Task: estimate the MS-B86bl result for Cr6PdGa (space group Pm-3).
Answer: density of states within about 0.2 eV of the Fermi energy 0.888 states/eV per atom

Q: What does PBEsol give for LaPtGe2 (space group Cmcm) (under uniaxial strain of +3.6% in the [010] direction, other dimensions fixed)?
A: The density of states within about 0.2 eV of the Fermi energy is 0.362 states/eV per atom, the E_strained − E_unstrained is 13.47 meV/atom and the applied uniaxial stress (σ > 0 for tension) is 5.676 GPa.

Q: What does MS1 give for Co2FePd (space group P4/nmm)?
A: The density of states within about 0.2 eV of the Fermi energy is 0.576 states/eV per atom, the spin polarisation in the vicinity of the Fermi level is -49.36 % and the largest local magnetic moment (spin contribution) is 2.783 Bohr magnetons.

Task: estimate the AM05 result for Ag2Au6BiSb (space group C2).
Answer: density of states within about 0.2 eV of the Fermi energy 0.363 states/eV per atom

Task: estimate the PBEsol result for Mg4Sc5Ni (space group P4/mmm) (uniaxial [001] strain of +1%).
Answer: density of states within about 0.2 eV of the Fermi energy 1.023 states/eV per atom, E_strained − E_unstrained 0.200 meV/atom and applied uniaxial stress (σ > 0 for tension) 0.359 GPa

Q: What does optB88-vdW give for PdAg5 (space group Cmmm)?
A: The density of states within about 0.2 eV of the Fermi energy is 0.252 states/eV per atom.

Task: estimate the PBEsol result for Cr2Ru3Sn (space group P4/mmm).
Answer: density of states within about 0.2 eV of the Fermi energy 1.112 states/eV per atom, spin polarisation in the vicinity of the Fermi level 34.85 %, largest local magnetic moment (spin contribution) 1.387 Bohr magnetons, E_MCA (positive: easy axis, negative: easy plane) 0.056 meV/atom, magnetocrystalline anisotropy energy density (positive for an easy axis) 0.642 MJ/m³ and mL (most magnetic element) 0.019 Bohr magnetons

Task: estimate the LDA result for Nb3CrN3 (space group Immm).
Answer: density of states within about 0.2 eV of the Fermi energy 0.457 states/eV per atom and largest local magnetic moment (spin contribution) 0.000 Bohr magnetons

Task: estimate the PBEsol result for MgSc2N (space group P63/mmc) (under biaxial strain of +3% in the (0001) plane, other dimensions fixed).
Answer: density of states within about 0.2 eV of the Fermi energy 0.993 states/eV per atom, E_strained − E_unstrained 20.57 meV/atom and mean in-plane normal stress in the tension-positive convention 6.126 GPa

Task: estimate the rSCAN result for HgPd2Ag (space group Fm-3m).
Answer: density of states within about 0.2 eV of the Fermi energy 0.258 states/eV per atom and mean carrier speed at the Fermi energy 8.327 10⁵ m/s

Task: estimate the PBEsol result for Co2In (space group P63/mmc).
Answer: density of states within about 0.2 eV of the Fermi energy 1.833 states/eV per atom, spin polarisation in the vicinity of the Fermi level -68.24 % and largest local magnetic moment (spin contribution) 1.504 Bohr magnetons

Task: estimate the r2SCAN result for Ti2Co3NiSi4 (space group C222).
Answer: density of states within about 0.2 eV of the Fermi energy 0.597 states/eV per atom, Hill shear modulus 95.06 GPa, polycrystalline Young's modulus (Hill) 244.7 GPa, Hill-averaged Poisson ratio 0.287, longitudinal sound speed in the polycrystalline material 7.377 km s⁻¹ and polycrystalline transverse sound velocity 4.030 km s⁻¹